First-principles data

Hg2Zn2SeTe3 (space group P3m1) by Stillinger-Weber (force field) -> minimum optical phonon frequency ω_min at the Γ point (imaginary modes negative) 31.49 cm^-1
Sc3GaO (space group P6_3/mmc) by HSE06 -> density of states N(E) averaged over approximately EF ± 0.4 eV 0.664 states/eV per atom
GaAl4Sb5 (space group I-4m2) by HSE06 -> cell length a 4.363 angstrom, lattice parameter c 30.78 angstrom, calculated density 4.458 g/cm³, average nearest-neighbor distance ⟨dNN⟩ 2.669 angstrom, minimum nearest-neighbour distance 2.664 angstrom
Hf3ZrBi2P2 (space group P3m1), Sb substituting for Bi (next to 6 Hf), 25% Sb by WC -> density of states N(E) averaged over approximately EF ± 0.4 eV 0.327 states/eV per atom
ZrRu2SiGe (space group I4mm) by HISS -> theoretical band gap 0.00 eV
Hf2Ta3Nb3C8 (space group C2/m), substitutional Mn impurity at the Hf site, 1 in 4 by HSE03 -> density of states N(E) averaged over approximately EF ± 0.4 eV 0.290 states/eV per atom, near-EF spin polarization 8.19 %, total spin magnetic moment of the cell 4.209 μB, maximum local spin moment 3.939 μB
stannite-type Cu2MnGeSe4, substitutional Ag impurity at the Cu site, 1 in 8 by PBEsol -> ΔE_sub 0.34 eV
strontium aluminum niobate (space group Fm-3m), substitutional Cr impurity at the Al site, 1 in 4 by HSE06 (remark: doubtful: it includes the strain energy of another functional's geometry) -> ΔE_sub 1.93 eV
Rh2ZnIn2 (space group P4/mbm), (100) face, 13.0 Å film by r2SCAN -> density of states N(E) averaged over approximately EF ± 0.2 eV 0.448 states/eV per atom
Sr2ZnO3 (space group Pnma), substitutional Br impurity at the O site (site 1 of 3), 1 in 24 by r2SCAN -> cell length a 7.321 angstrom, b lattice parameter 3.530 angstrom, lattice parameter c 14.11 angstrom, average distance from the dopant site to its 2 nearest neighbors 2.560 angstrom, change in average atomic volume 4.061 %
Mg2TiGa (space group P4/mmm), neutral Ga antisite on the Mg site, 32-atom cell, from the pure elements by PBEsol -> formation enthalpy -0.83 eV
CaZnGa3 (space group I-4m2), neutral Ca antisite on the Zn site, 25-atom cell by HSE03 -> density of states N(E) averaged over approximately EF ± 0.4 eV 0.206 states/eV per atom
Ru2Ni3Al2Si3 (space group Amm2) by LDA (VWN) -> theoretical band gap 0.00 eV
MgPt2 (space group I4_1/amd), neutral Pt antisite on the Mg site, 24-atom cell, Mg-rich by MACE-MPA-0 (machine-learned potential) -> formation enthalpy 2.53 eV
CoTeMoO6 (space group P2_12_12) by HSE06 (remark: not the ground state; doubtful) -> effective mass of electrons 1.41 mₑ
LaPt3Al2 (space group P6/mmm), neutral La vacancy, 36-atom cell, from the pure elements by MACE-MPA-0 (machine-learned potential) -> formation enthalpy 2.60 eV
SrHgO2 (space group R-3m), substitutional In impurity at the Hg site, 1 in 7 by r2SCAN -> theoretical widest band gap in the vicinity of the Fermi level 1.453 eV, theoretical energy gap between occupied and unoccupied states 0.318 eV
Cd3ZnS4 (space group R3m), (11-20) surface, 10.1 Å film by BEEF-vdW -> E_vac − E_CBM 4.47 eV
SrPb4Se5 (space group Immm) by r2SCAN -> cell length a 4.387 angstrom, b lattice parameter 6.197 angstrom, lattice parameter c 21.95 angstrom, calculated density 7.299 g/cm³, average nearest-neighbor distance ⟨dNN⟩ 3.094 angstrom, minimum nearest-neighbour distance 3.088 angstrom
LiTaRuSi (space group F-43m), (110) face, 19.1 Å film by vdW-DF-cx (remark: doubtful: it includes the strain energy of another functional's geometry) -> specific surface energy 2.55 J/m^2
Zr4AuSnC2 (space group P-6m2), neutral Sn vacancy defect, 32-atom cell by r2SCAN -> density of states N(E) averaged over approximately EF ± 0.4 eV 0.621 states/eV per atom
Sc3Mn2IrSn3 (space group Amm2) by r2SCAN -> V/N 20.2 Å^3/atom
ZrSnS4, neutral Zr vacancy defect in a sheet, 36-atom cell by HSE06 (remark: doubtful) -> E_vac − E_CBM 4.85 eV
HfTiMoCo (space group F-43m) by HSEsol -> theoretical band gap 0.00 eV
Nb12Pd3In (space group Pmmm), neutral Pd vacancy defect (site 2 of 2), 32-atom cell, from the pure elements by PET-OMat-S (machine-learned potential) -> formation enthalpy 3.58 eV
Pd8InGa2 (space group Immm), (001) face, 18.2 Å film by r2SCAN -> specific surface energy 1.52 J/m^2
TaNb2WS8 (space group R3m), neutral Ta antisite on the Nb site (site 2 of 2), 36-atom cell by vdW-DF-cx -> density of states N(E) averaged over approximately EF ± 0.4 eV 0.523 states/eV per atom
Ta2WMoS8 (space group P3m1) by r2SCAN+D3(BJ) -> cell length a 3.246 angstrom, lattice parameter c 24.59 angstrom
Zr3Al2O (space group P4132) by r2SCAN -> heat of formation -1.33 eV atom⁻¹
Ta3Ru (space group P4/mmm), substitutional Ag impurity at the Ru site, 1 in 8 by r2SCAN -> density of states N(E) averaged over approximately EF ± 0.4 eV 0.551 states/eV per atom
RuRhPt6 (space group P4/mmm), neutral Ru vacancy defect, 32-atom cell, from the pure elements by HSE06 (remark: doubtful: it includes the strain energy of another functional's geometry) -> formation enthalpy 0.52 eV
lead iron tantalate (space group Amm2), neutral O vacancy defect (next to 1 Fe and 1 Ta), 30-atom cell by vdW-DF (remark: not the ground state; doubtful: the moment doesn't fit the electron count, so bands are partly filled on this k-mesh) -> total spin magnetic moment of the cell 11.45 μB, maximum local spin moment 3.645 μB